Simulation summary

formula; symmetry; system; theory; remark; axial ⁹¹Zr hyperfine coupling b (A∥ = a + 2b) [MHz]
HfZrO4; Pc; Al on Hf's site next to La on Zr's site, polar orthorhombic phase, Hf and Zr in alternate (001) planes, charge -1, spin 1/2, about C1 symmetry, nucleus: Zr with 7 O at 2.06 to 2.28 Å, 2.14 Å from the atom with the most spin; r2SCAN on HSE06 geometries; "this charge is never the stable one; the isotropic part lacks core polarization; in a test radical the isotropic part was over 25% off the all-electron value"; -0.32
monoclinic ZrO2; P21/c; N_O–N_O center, charge +1, spin 1/2, on the O site with 3 Zr at a mean 2.09 Å and the O site with 3 Zr at a mean 2.09 Å, about C1 symmetry, nucleus: Zr with 6 O at 2.04 to 2.30 Å and 1 N at 2.22 Å, 3.07 Å from the atom with the most spin; DD-PBE0 on HSE06 geometries; the isotropic part lacks core polarization; -7.37
ZrSiO4; I41/amd; P_Si–F_O center, charge +1, spin 1/2, about Cs symmetry, nucleus: Zr with 7 O at 2.11 to 2.27 Å and 1 F at 2.23 Å, 3.53 Å from the atom with the most spin; DFT-HSE06; "this charge is never the stable one; the isotropic part lacks core polarization"; -1.94